DFT results

TaNbMo4P6 (#187), neutral Mo vacancy (VMo) (site 1 of 2), 48-atom supercell by SOGGA => DOS within ~0.4 eV of EF 0.427 states/eV per atom
HfCo4Ag (F-43m) by HISS => DOS within ~0.4 eV of EF 0.272 states/eV per atom, spin polarisation of the electronic states near the Fermi level 20.26 %, maximum local spin moment 1.996 Bohr magnetons
La6IrTe2 (#157), Se replacing Te (SeTe), 1 out of 6 by DFT-PBEsol => DOS within ~0.4 eV of EF 0.986 states/eV per atom
ZrTiMo2C4 (#2), Nb replacing Zr (NbZr), 1 out of 4 by r2SCAN+SOC => DOS within ~0.4 eV of EF 0.308 states/eV per atom
hexagonal Ti3Sn, Pt replacing Sn (PtSn), Pt doping level: 16.7% by HSEsol (remark: doubtful: the average over energy may be far from the value at the Fermi level itself, and can even change the other way) => DOS within ~0.4 eV of EF 0.660 states/eV per atom
Pt4SSe6Te (P1), N substituting for S, 1 in 4 by HSE12 => DOS within ~0.4 eV of EF 0.080 states/eV per atom
Ca2Pt3NiGe4 (#21), Sn replacing Ge (SnGe) (site 2 of 3), 1 out of 12 by DFT-r2SCAN => DOS within ~0.4 eV of EF 0.482 states/eV per atom
β-Nb2C, B replacing C (BC) (site 1 of 2), B doping level: 8.33% by DFT-r2SCAN => DOS within ~0.4 eV of EF 0.473 states/eV per atom
Ta2MoN3 (P-6m2), C substituting for N (next to 6 Ta), 1 in 12 by DFT-PBEsol => DOS within ~0.4 eV of EF 0.291 states/eV per atom
Sc4IrPt2Zn (#166), neutral Sc vacancy (VSc) (8-fold site), 32-atom supercell by DFT-HSE06 => DOS within ~0.4 eV of EF 0.333 states/eV per atom
CuInCr4Se8 (#119), As replacing Se (AsSe) (next to 3 Cr and 1 Cu), 1 out of 16 by DFT-PBEsol => DOS within ~0.4 eV of EF 0.219 states/eV per atom, spin polarisation of the electronic states near the Fermi level 55.44 %, cell spin magnetic moment 22.57 Bohr magnetons, maximum local spin moment 2.888 Bohr magnetons
Pt2Zn3Sn2 (#194), neutral Pt-on-Zn antisite defect (PtZn) (9-fold site), 42-atom supercell by DFT-r2SCAN => DOS within ~0.4 eV of EF 0.272 states/eV per atom